amorphous InGaZnO4 of low density (5.53 g/cm³), O atom (bonded to 4 In at 2.11 to 2.21 Å), defect-free, quenched sample 6 by LAK on r²SCAN geometries (remark: such values missed their lab check; a learned potential made the glass) => quadrupole coupling C_Q of ¹⁷O 0.97 MHz